compound & space group & system & method & result & lab value \\
\hline
CaEuSi4 & I-4m2 & - & DFT (r2SCAN) & V/N 20.6 Å³/atom & - \\
rocksalt niobium carbide & Fm-3m & compare: mixture & DFT (LDA) & band gap calculated within the local density approximation 0.00 eV & band gap = 0 eV (NaCl type, a metal, no gap) \\
TiSi2O6 & C2 & - & hybrid DFT (HSE06) & heat of formation -2.99 eV atom⁻¹ & - \\
Zr2Ni12P7 & P-6 & - & DFT (r2SCAN) & calculated bandgap 0.00 eV & - \\
In2NbS2 & R3m & - & DFT (r2SCAN) & V/N 22.2 Å³/atom & - \\
Te8IBr & P1 & - & rev-vdW-DF2 & heat of formation -0.03 eV atom⁻¹ & - \\
B2 cesium hydride & - & - & DFT (r2SCAN) & high-frequency dielectric constant ε∞ (r2SCAN) 3.36 & - \\
CsFeO2 & I-42d & - & r²SCAN+U fit to orders, Monte Carlo & Néel temperature from energy mapping 847 K & - \\
SrCrO2 & P4/mmm & - & r²SCAN+rVV10 & V/N 13.4 Å³/atom & - \\
LuScNi2P2 & Pmn21 & - & DFT (r2SCAN) & net magnetization 0.00 μB/atom & - \\
cesium heptafluorotungstate(VI) (CsWF7) & R3m & - & DFT-PBE & heat of formation -2.80 eV atom⁻¹ & - \\
LaAc3Fe4O12 & Im-3m & - & r²SCAN linear response & magnon band width W_mag (linear-response method) 122 meV; Curie-Weiss temperature from linear response -955 K; spin-wave velocity (linear response) 42.9 km s⁻¹ & - \\
KSbB2O6 & Cc & - & hybrid DFT (HSE06) & heat of formation -2.10 eV atom⁻¹ & - \\
Bi2SeS2 & Pnma & - & r²SCAN+rVV10 & V/N 26.1 Å³/atom & - \\
KNaB2O4 & P21/m & - & hybrid DFT (HSE06) & net magnetization 0.00 μB/atom & - \\
potassium hexafluorocobaltate(III) (K3CoF6) & C2/c & - & r²SCAN+U & crystallographic density Dx 3.12 g/cm³; decomposition energy ΔEd (compound minus competing phases) -24 meV atom⁻¹ & K3CoF6 (cubic, Fm-3m): density = 3.11 g/cm³ \\